According to HSE, Ba<sub>6</sub>Mn<sub>2</sub>N<sub>6</sub>O (space group R-3) has a formation enthalpy of -0.73 eV/atom. At the SevenNet-l3i5 (machine-learned potential) level, YLu<sub>2</sub>Ag<sub>3</sub> (space group P4/mmm) shows a formation enthalpy of -0.35 eV/atom. At the HSE level, MgNbPt<sub>2</sub> (space group P4/mmm) (remark: doubtful: it includes the strain energy of another functional's geometry) shows a formation enthalpy of -0.88 eV/atom. According to PET-OMat-S (machine-learned potential), Rh4LiGaGe2 (space group P4/mmm) has a formation enthalpy of -0.59 eV/atom. According to r²SCAN, Mg<sub>3</sub>IrO<sub>6</sub> (space group R-3) has a formation enthalpy of -2.04 eV/atom. According to r²SCAN, YAu<sub>4</sub>Ga (space group Cmmm) has a formation enthalpy of -0.50 eV/atom. At the rev-vdW-DF2 level, Ti4SnC2Se (space group P-6m2) (remark: doubtful: it includes the strain energy of another functional's geometry) shows a formation enthalpy of -0.98 eV/atom. According to AM05, Au4Si (space group I4/m) (remark: doubtful: it includes the strain energy of another functional's geometry) has a formation enthalpy of 0.07 eV/atom. At the GGA-PBEsol level, Cu<sub>5</sub>Sn (space group Cmmm) shows a formation enthalpy of 0.01 eV/atom. At the r²SCAN level, K<sub>2</sub>TaNbO<sub>6</sub> (space group Fm-3m) shows a formation enthalpy of -2.85 eV/atom. At the LAK level, YbIrIn<sub>5</sub> (space group P4/mmm) shows a formation enthalpy of -0.45 eV/atom. According to GGA-PBEsol, Ba<sub>2</sub>AuAg<sub>3</sub>Sn<sub>4</sub> (space group P-4m2) has a formation enthalpy of -0.48 eV/atom. According to r²SCAN, Mg4ZrScFe2Rh8 (space group I4/mmm) (remark: doubtful: it includes the strain energy of another functional's geometry) has a formation enthalpy of -0.62 eV/atom. According to WC, Ti<sub>4</sub>MoAl<sub>3</sub> (space group P4/mmm) (remark: doubtful: it includes the strain energy of another functional's geometry) has a formation enthalpy of -0.34 eV/atom. According to RPA@r2SCAN, MgB<sub>2</sub>S<sub>4</sub> (space group I4/m) has a formation enthalpy of -0.88 eV/atom. At the PET-OMat-S (machine-learned potential) level, MgZn3Te4 (space group P-43m) shows a formation enthalpy of -0.57 eV/atom. According to WC, FeCoPtAu<sub>5</sub> (space group Pmm2) (remark: doubtful: it includes the strain energy of another functional's geometry) has a formation enthalpy of 0.15 eV/atom. At the DFT-LDA level, La2W2C3 (space group C2/m) (remark: doubtful: it includes the strain energy of another functional's geometry) shows a formation enthalpy of -0.14 eV/atom. According to r²SCAN, Hg2Pb3S4Se (space group I-4m2) has a formation enthalpy of -0.31 eV/atom. At the GGA-PBEsol level, ZrNbIr<sub>10</sub> (space group C2/m) shows a formation enthalpy of -0.40 eV/atom. According to SCAN+rVV10, LiNbS<sub>3</sub> (space group R-3) has a formation enthalpy of -1.23 eV/atom. According to PET-MAD-S 1.6 (machine-learned potential), HgPb<sub>2</sub>SnS<sub>4</sub> (space group Cmmm) has a formation enthalpy of -0.47 eV/atom. At the PET-OMat-S (machine-learned potential) level, LaNiSn (space group P6<sub>3</sub>/mmc) shows a formation enthalpy of -0.59 eV/atom. At the HSE level, Rb<sub>2</sub>SnPbAsBi (space group P3m1) (P3m1-type order, 50% pairs of dissimilar atoms) shows a formation enthalpy of -0.32 eV/atom.